Computed values

crystal & symmetry & system & functional & remark & result \\
\hline
AuKS & No. 63 & holes & r2SCAN with spin–orbit coupling & - & (S²σ/τ)_max at T = 300 K 12 ×10¹⁰ W/(m K² s); (S²σ/τ)_max at T = 600 K 26 ×10¹⁰ W/(m K² s); (S²σ/τ)_max at T = 900 K 38 ×10¹⁰ W/(m K² s) \\
Y2LiNaF8 & No. 63 & electrons & r2SCAN with spin–orbit coupling & - & (S²σ/τ)_max at T = 300 K 3.3 ×10¹⁰ W/(m K² s); (S²σ/τ)_max at T = 600 K 8.9 ×10¹⁰ W/(m K² s); (S²σ/τ)_max at T = 900 K 15 ×10¹⁰ W/(m K² s) \\
Nb2P4O15 & P21 & electrons & r2SCAN with spin–orbit coupling & The electrons are so heavy that they may hop rather than move in bands, which the calculation assumes & (S²σ/τ)_max at T = 300 K 3.2 ×10¹⁰ W/(m K² s); (S²σ/τ)_max at T = 600 K 2.8 ×10¹⁰ W/(m K² s); (S²σ/τ)_max at T = 900 K 2.3 ×10¹⁰ W/(m K² s) \\
CaLu2O4 & Fd-3m & electrons & r2SCAN with spin–orbit coupling & - & (PF/τ)_max (300 K, abs(S) ≥ 100 μV/K) 2.6 ×10¹⁰ W/(m K² s); (PF/τ)_max (600 K, abs(S) ≥ 100 μV/K) 7.3 ×10¹⁰ W/(m K² s); (PF/τ)_max (900 K, abs(S) ≥ 100 μV/K) 17 ×10¹⁰ W/(m K² s) \\
brannerite-type MgV2O6 & C2/m & holes & r2SCAN with spin–orbit coupling & - & (S²σ/τ)_max at T = 300 K 25 ×10¹⁰ W/(m K² s); (S²σ/τ)_max at T = 600 K 44 ×10¹⁰ W/(m K² s); (S²σ/τ)_max at T = 900 K 50 ×10¹⁰ W/(m K² s) \\
Mg3Te2Se & No. 9 & holes & HSE06 with spin–orbit coupling & - & (S²σ/τ)_max at T = 300 K 9.3 ×10¹⁰ W/(m K² s); (S²σ/τ)_max at T = 600 K 21 ×10¹⁰ W/(m K² s); (S²σ/τ)_max at T = 900 K 26 ×10¹⁰ W/(m K² s) \\
AlGaCu2Se2S2 & No. 5 & holes & r2SCAN with spin–orbit coupling & - & (PF/τ)_max (300 K, abs(S) ≥ 100 μV/K) 14 ×10¹⁰ W/(m K² s) \\
ZnSnSbP & Cc & electrons & HSE06 with spin–orbit coupling & - & (S²σ/τ)_max at T = 300 K 16 ×10¹⁰ W/(m K² s); (S²σ/τ)_max at T = 600 K 53 ×10¹⁰ W/(m K² s); (S²σ/τ)_max at T = 900 K 96 ×10¹⁰ W/(m K² s) \\